DFT results

A sheet of CaMnCl4 was studied in r2SCAN, where its largest spin moment on one atom equals 4.588 μB. Within LDA, an ultrathin sheet of ordered In$_{0.75}$Ga$_{0.25}$Se [Cm] (number of layers: 1) (remark: doubtful) is found to have an ionization potential of 5.9 eV. V$_{Sc}^{0}$ (site 2 of 6) in MgNSc$_{3}$ [P1] (30-site supercell) was studied in PBEsol, where its density of states within about 0.4 eV of the Fermi level equals 1.026 states/eV per atom. Within HSE06, a (1 1 0)-oriented surface of Fe$_{2}$O$_{6}$SrZr [Pmn2$_{1}$] (thickness t = 8.8 Å) (remark: not the ground state; doubtful: the cells may be in different spin or electronic states, so their differences needn't come from the stated change) is found to have an electron affinity of 3.2 eV. Within PBEsol, a (0 1 0)-oriented surface of CrIr$_{5}$ [Cmmm] (thickness t = 11.4 Å) is found to have a magnetic moment of 0.1 μB/atom. Within r2SCAN+rVV10, the (10-10) surface of Rh2Co [P-3m1] (9.1 Å film) is found to have a magnetic moment of 0.9 μB/atom. Within PBEsol, a (1 1 0)-oriented surface of Ni$_{3}$Si$_{4}$Ti$_{2}$ [Cmce] (thickness t = 9.4 Å) is found to have a work function of 4.7 eV. Al$_{3}$Rh [Cmcm] was studied in PBEsol, where its density of states within about 0.4 eV of the Fermi level equals 0.219 states/eV per atom. Within AM05, a neutral Ca interstitial in Ca4Mg3 [R-3] (28-atom cell) is found to have a density of states within about 0.4 eV of the Fermi level of 0.903 states/eV per atom. Ge$_{O}$ (site 7 of 9) in Ba$_{2}$O$_{9}$V$_{3}$ [P2$_{1}$] (1 out of 18) was studied in r2SCAN (remark: doubtful), where its theoretical widest gap near the Fermi level equals 1.739 eV and its theoretical gap between filled and empty levels equals 0.460 eV. A (0 1 0)-oriented surface of CFe$_{2}$Sc$_{2}$Sn$_{2}$ [C2/m] (thickness t = 8.4 Å) was studied in r2SCAN+rVV10, where its magnetic moment equals 0.6 μB/atom. Within LDA, a (1 1 0)-oriented surface of InNi$_{2}$Zr$_{2}$ [Cmmm] (thickness t = 11.3 Å) (remark: doubtful: it includes the strain energy of another functional's geometry) is found to have a surface energy of 2.2 J/m2.